Simulation summary

rev-vdW-DF2+U gives CrBrI2 (space group Ama2) (remark: not the ground state) a net spin moment of 0.75 μB per atom.
WC gives Rb2CsRuF6 (space group Fm-3m, No. 225) a net spin moment of 0.10 μB per atom.
DFT-PBEsol predicts that In2MnZr2S6 (space group C2/m) has a net spin moment of 0.45 μB per atom.
r²SCAN+SOC predicts that CoPt7 (space group I4/mmm) has a net spin moment of 0.45 μB per atom.
DFT (LDA) gives FeRhPd2 (space group P4/mmm, No. 123) (spins parallel) a net spin moment of 1.05 μB per atom.
LAK gives MoFe2AuN (space group P4/mmm, No. 123) (remark: doubtful) a net spin moment of 1.06 μB per atom.
In experiments on unstrained Fe2O3 (γ), the saturation moment per atom is 0.472 μB (4.2 K). DFT-HSE06 gives Rh2O3(II)-type Fe2O3 (+1% uniaxial strain along [100], other dimensions held) a net spin moment of 2.00 μB per atom.
HLE16 predicts that KRbU2O6 (space group Fm-3m, No. 225) has a net spin moment of 0.20 μB per atom.
In the lab, PuAs (Fm-3m) shows a saturation moment per atom of 0.335 μB. DFT (LDA) predicts that PuAs (space group Fm-3m, No. 225) has a net spin moment of 2.47 μB per atom.
DFT (LDA) predicts that UNiP2 (space group P4/nmm, No. 129) (+1.5% biaxial strain in the (001) plane) has a net spin moment of 0.22 μB per atom.
DFT-r2SCAN predicts that Mn3Ir4 (space group I4/mmm, No. 139) has a net spin moment of 1.08 μB per atom.
DFT-HSE06 gives MnIrCoGe (space group F-43m, No. 216) a net spin moment of 1.29 μB per atom.
PBEsol+SOC gives TiVPb2S8 (space group P-3m1, No. 164) (on the lattice of TiVSn2S8) a net spin moment of 0.08 μB per atom.
DFT-r2SCAN predicts that Mn2AlB2 MAB phase (spins up-up-down) has a net spin moment of 0.21 μB per atom.
r²SCAN+rVV10 predicts that Hf2TiV2Se10 (space group P-3m1, No. 164) has a net spin moment of 0.14 μB per atom.
DFT (LDA) predicts that SrAg2IrF8 (space group P2/m) (remark: doubtful: the smearing may have much effect on the result) has a net spin moment of 0.00 μB per atom.